DFT results

According to r2SCAN, O substituting for C (site 1 of 2) in Hf8C4N (space group R-3m) (1 in 8) has a lattice constant a of 6.506 Å, a lattice constant c of 15.80 Å, a ⟨d$_{NN}$⟩ (dopant site, 6-fold coordination) of 2.326 Å and a ΔV/V (per-atom volumes) of -0.932 %.
According to LDA, Cd substituting for Au (14-fold site) in Au8Cu4Bi (space group C2/m) (1 in 16) has an electronic density of states near the Fermi level (within about 0.4 eV) of 0.352 states/eV per atom.
According to r2SCAN+rVV10, the neutral strontium self-interstitial in trigonal SrFeCr$_2$O$_8$ (space group P-3m1) (36-atom supercell, elemental reference states) (remark: doubtful: it includes the strain energy of another functional's geometry) has an E$_f$ of -5.36 eV.
According to MACE-MPA-0 (machine-learned potential), cubic MgLaZnIn (space group F-43m) has an isotropic aggregate V$_P$ of 3.503 km s⁻¹, a v$_t$ (polycrystal) of 1.836 km s⁻¹ and a Θ$_D$ (elastic) of 210.9 K.
According to r2SCAN, magnesium-site lead in cubic ordered Mg$_{0.5}$Zn$_{0.5}$Ag (space group Fm-3m) (1/8 substitution) has a substitution energy E$_{sub}$ of 1.39 eV.
At the HSE06 level, the (11-20) rhombohedral NaCd$_4$P$_3$ surface (space group R-3m) (4.3 Å thick film) shows a specific surface energy of 0.49 J/m2.
At the HSE06 level, a neutral Zr interstitial in Sc2ZrGaN (space group P4/mmm) (30-atom cell, from the pure elements) (remark: doubtful: it includes the strain energy of another functional's geometry) shows an E$_f$ of 4.62 eV.
At the r2SCAN level, tetragonal LiRaAgAs$_2$ (space group I-4m2) shows an electronic density of states near the Fermi level (within about 0.4 eV) of 0.179 states/eV per atom.
At the HISS level, the (110) tetragonal TaMn$_4$Al$_3$ surface (space group P4/mmm) (10.6 Å thick film) (remark: doubtful: it includes the strain energy of another functional's geometry) shows a specific surface energy of 1.70 J/m2.
At the r2SCAN level, a 2D sheet of CaTlBr$_3$ shows an E$_{vac}$ − E$_{CBM}$ of 2.43 eV.
At the vdW-DF-cx level, the (110) tetragonal NiCuZnAl surface (space group P4mm) (8.2 Å thick film) (remark: doubtful: it includes the strain energy of another functional's geometry) shows a specific surface energy of 1.68 J/m2.
According to r2SCAN+D3(BJ), S substituting for F (site 2 of 3) in FrY2F7 (space group Cmmm) (1 in 21) has a substitution energy E$_{sub}$ of 5.60 eV.
At the BEEF-vdW level, mercury-site calcium in cinnabar HgTe (1/12 substitution) shows a substitution energy E$_{sub}$ of -2.66 eV.
According to HSE06+D3(BJ), a neutral H vacancy in ScHCl (space group R-3m) (24-atom cell, from the pure elements) (remark: doubtful: it includes the strain energy of another functional's geometry) has an E$_f$ of 0.97 eV.
According to BEEF-vdW, the (010) triclinic Mg$_6$InBi$_5$ surface (space group P-1) (13.1 Å thick film) has an electronic density of states near the Fermi level (within about 0.2 eV) of 0.318 states/eV per atom.
At the r2SCAN level, rhombohedral VPd$_2$Au (space group R3m) shows an electronic density of states near the Fermi level (within about 0.2 eV) of 0.894 states/eV per atom and an avg. Fermi velocity v$_F$ of 4.139 10⁵ m/s.
At the HSE06 level, trigonal ordered Mg$_{0.5}$Zn$_{0.5}$S (space group P3m1) shows an atomic volume of 21.3 A^3/atom.
According to AM05, MAX-phase V$_2$GaC has an electronic density of states near the Fermi level (within about 0.4 eV) of 0.576 states/eV per atom.
At the r2SCAN level, the (110) surface of Ir3InAl2 (space group P4/mmm) (8.4 Å film) shows a specific surface energy of 2.02 J/m2.
According to PBEsol, Zr5TaGe4 (space group P4/m) has a calculated band gap of 0.00 eV.
According to HSE12s, the (100) tetragonal FeCoPt$_4$Ni$_2$ surface (space group I4/mmm) (5.7 Å thick film) (remark: doubtful: the cells may be in different spin or electronic states, so their differences needn't come from the stated change) has a total magnetic moment per atom of 1.29 μB per atom.
At the GAM level, Sc2ZrAlC (space group P4/mmm) shows an electronic density of states near the Fermi level (within about 0.4 eV) of 0.423 states/eV per atom, a shear modulus (VRH average) of 99.33 GPa, an E$_{Hill}$ of 233.9 GPa, a second-order elastic constant C$_{11}$ of 251.7 GPa, a second-order elastic constant C$_{12}$ of 47.68 GPa and a second-order elastic constant C$_{13}$ of 50.49 GPa.
According to r2SCAN+D3(BJ), the (101) tetragonal CsCuF$_3$ surface (space group P4/mbm) (6.7 Å thick film) has an ionisation energy of 6.03 eV.
According to PBEsol+DMFT, trigonal Fe$_7$Ni$_2$ (space group P-3m1) has a highest long-lived on-site d-electron moment in the paramagnetic (PM) phase of 2.180 μB and a largest instantaneous d-electron local moment of 2.552 μB.